Na2PtIn [No. 216] was studied in r2SCAN meta-GGA, where its mean ε2 of the transitions between bands from 800 to 2500 nm equals 26.1, its mean absorption of a small sphere in water from 700 to 1350 nm equals 3.6 μm² per μm³ and its mean absorption of a small sphere in water from 400 to 700 nm equals 36.1 μm² per μm³.
ScHf3S6 [No. 12] was studied in r2SCAN+rVV10, where its mean ε2 of the transitions between bands from 800 to 2500 nm equals 5.6, its mean absorption of a small sphere in water from 700 to 1350 nm equals 16.5 μm² per μm³ and its mean absorption of a small sphere in water from 400 to 700 nm equals 17.8 μm² per μm³.
GeNbSe [No. 129] was studied in r2SCAN meta-GGA, where its mean ε2 of the transitions between bands from 800 to 2500 nm equals 11.0, its mean absorption of a small sphere in water from 700 to 1350 nm equals 5.9 μm² per μm³ and its mean absorption of a small sphere in water from 400 to 700 nm equals 10.4 μm² per μm³.
Within r2SCAN meta-GGA, VRu2Rh8Ir [No. 139] is found to have a mean ε2 of the transitions between bands from 800 to 2500 nm of 113.4, a mean absorption of a small sphere in water from 700 to 1350 nm of 1.6 μm² per μm³ and a mean absorption of a small sphere in water from 400 to 700 nm of 6.1 μm² per μm³.
Within r2SCAN meta-GGA, SnV6O12 [No. 148] is found to have a mean ε2 of the transitions between bands from 800 to 2500 nm of 3.9, a mean absorption of a small sphere in water from 700 to 1350 nm of 5.5 μm² per μm³ and a mean absorption of a small sphere in water from 400 to 700 nm of 4.8 μm² per μm³.
ScTi2N3 [P-3m1] was studied in r2SCAN meta-GGA, where its mean ε2 of the transitions between bands from 800 to 2500 nm equals 22.8, its mean absorption of a small sphere in water from 700 to 1350 nm equals 4.9 μm² per μm³ and its mean absorption of a small sphere in water from 400 to 700 nm equals 34.7 μm² per μm³.
Pd8SiS [No. 81] was studied in r2SCAN meta-GGA, where its mean ε2 of the transitions between bands from 800 to 2500 nm equals 47.7, its mean absorption of a small sphere in water from 700 to 1350 nm equals 4.6 μm² per μm³ and its mean absorption of a small sphere in water from 400 to 700 nm equals 20.5 μm² per μm³.
Within r2SCAN+rVV10, Ni2RuIr2 [C2/m] is found to have a mean ε2 of the transitions between bands from 800 to 2500 nm of 91.6, a mean absorption of a small sphere in water from 700 to 1350 nm of 2.0 μm² per μm³ and a mean absorption of a small sphere in water from 400 to 700 nm of 6.9 μm² per μm³.